First-principles data

According to DFT (r2SCAN), V_As⁰ (site 3 of 3) in La₂AgCu₃As₄ (lanthanum silver copper arsenide) (P4̄m2) (periodic cell with 30 atoms) has a density of states within about 0.4 eV of the Fermi level of 0.268 states/eV per atom.
At the N12-SX level, a (110) film of RhPdZnGa intermetallic (t ≈ 8 Å, outermost Ga atoms replaced with Sn) (remark: doubtful) shows a work function of 4.5 eV.
According to BLYP, Hf2ZrCu5 (I4/mmm) (remark: doubtful: it includes the strain energy of another functional's geometry) has an energy of formation of -0.1 eV/atom.
At the PET-MAD-S 1.6 (machine-learned potential) level, Li substituting for Mg (4-fold site) in Mg5ZnGa2 (P63/mmc) (1 in 30) shows a substitution energy of -0.3 eV.
According to PET-OMAD-S (machine-learned potential), Y₂Sc₂AlN₅ (yttrium scandium aluminum nitride) (C2/m) has a lowest optical phonon at the zone centre (negative if imaginary) of -121.8 cm⁻¹.
According to hybrid DFT (HSE06), AuGaSe₂ (gold gallium selenide) (P4₂/m) has a calculated band gap of 3.4 eV.
According to r²SCAN+rVV10, CoNiCu₃ intermetallic (Imm2) has a density of states within about 0.4 eV of the Fermi level of 0.567 states/eV per atom, a spin polarisation near the Fermi level of -46.81 % and a largest spin moment on one atom of 1.997 μB.
According to HSEsol, P_As⁰ (next to 5 Al and 1 Ga) in Al₆As₄GaP₃ (P1̄) (periodic cell with 28 atoms) has a density of states within about 0.4 eV of the Fermi level of 0.295 states/eV per atom.
At the DFT (r2SCAN) level, Sr4Sb3 (I-43d) shows a lattice constant a of 10.00 Å.
According to hybrid DFT (HSE06), HfZr3N2 (Cmmm) has a density of states within about 0.4 eV of the Fermi level of 0.343 states/eV per atom.
At the hybrid DFT (HSE06) level, a (110) film of PbO2 (about 9 Å thick, with Se for the outermost O) shows an electron affinity of 5.7 eV.
According to DFT-PBEsol, a (110)-oriented surface of ScCrO₄ (scandium chromium oxide) (I4₁/amd) (7.2-Å-thick slab) has a work function of 5.2 eV.
At the DFT-PBEsol level, Na2ThF6 (P-31m) shows a shear modulus (Hill average) of 18.49 GPa, a Young's modulus (Hill average) of 47.97 GPa, an elastic constant C11 of 53.63 GPa, an elastic constant C12 of 25.61 GPa and an elastic constant C13 of 35.32 GPa.
At the PET-OMat-S (machine-learned potential) level, B substituting for C in rock-salt ZrC (Fm-3m) (1 in 16) shows a substitution energy of 1.2 eV.
At the HSE03+SOC level, a (110)-oriented surface of TaNiAl₂ intermetallic (P4/mmm) (4.0-Å-thick slab) shows a work function of 4.4 eV.
According to DFT (r2SCAN), Biᵢ⁰ in MgInBi intermetallic (F4̄3m) (24-atom supercell, referenced to the pure elements) (remark: doubtful) has a defect formation energy of 1.7 eV.
According to PET-MAD-S 1.6 (machine-learned potential), Au₄Cs₆KP₄Rb (Cm) has a volume of 34 Å³/atom.
At the DFT (LDA) level, GeN₄SnZn₂ (Pmn2₁) shows a calculated band gap of 0.7 eV.
According to HSE06+D3(BJ), As₅S₃SbSe₆ (Cm) has a calculated band gap of 0.9 eV.
According to hybrid DFT (HSE06), a (100)-oriented surface of Au₈Al intermetallic (C2/m) (17.6-Å-thick slab) has a calculated band gap of 0.0 eV.
At the hybrid DFT (HSE06) level, Sn_Al in Ag₄Zn₂Al intermetallic (Cmmm) (1-in-4 replacement) shows a density of states within about 0.4 eV of the Fermi level of 0.241 states/eV per atom.
At the DFT (r2SCAN) level, a (110)-oriented surface of CaAuZn₃ intermetallic (Cmcm) (20.5-Å-thick slab) shows a work function of 3.8 eV.
According to HSE03, a (110)-oriented surface of anti-PbCl2-type Cs₂S (13.5-Å-thick slab) has an electron affinity of 0.9 eV.
At the DFT (r2SCAN) level, a (112̄0)-oriented surface of Na₂Li₂CaBi₂ intermetallic (R3̄m) (9.9-Å-thick slab) shows a calculated band gap of 0.9 eV.
At the DFT (r2SCAN) level, a (001)-oriented surface of UTcC₂ (uranium technetium carbide) (Pnma) (5.5-Å-thick slab) shows a surface energy of 2.7 J/m2.
At the PBEsol+DMFT level, Pd substituting for Ca in K2NiF4-type Ca2SiO4 (I4/mmm) (10% Pd) shows a largest lasting moment of a d shell in the paramagnet of 1.719 μB and a largest instantaneous moment of a d shell of 1.786 μB.
At the TM level, HfS₂Se₄Zr₂ (Cm) (remark: doubtful) shows a mean electron mass of 0.56 m_e.
At the N12 level, a sheet of PbCdBr2I2 (C2/m) (2 layers) shows an ionization energy of 6.2 eV.
At the optB88-vdW level, Zr_Ti (site 3 of 4) in CN₇Nb₃Ti₅ (Cm) (1-in-10 replacement) (remark: doubtful: it includes the strain energy of another functional's geometry) shows a substitution energy of 0.1 eV.
At the DFT-PBEsol level, the (001) surface of TaNbC2 (I41/amd) (11.1 Å film) shows a density of states within about 0.2 eV of the Fermi level of 0.354 states/eV per atom.
At the DFT (r2SCAN) level, a (100)-oriented surface of TiNi₂Al₅ intermetallic (I4/mmm) (5.9-Å-thick slab) shows a density of states within about 0.2 eV of the Fermi level of 0.421 states/eV per atom.
At the DFT (r2SCAN) level, a (001)-oriented surface of MnFeB₃ (manganese iron boride) (Cmcm) (8.8-Å-thick slab) shows a net moment of 0.8 μB/atom.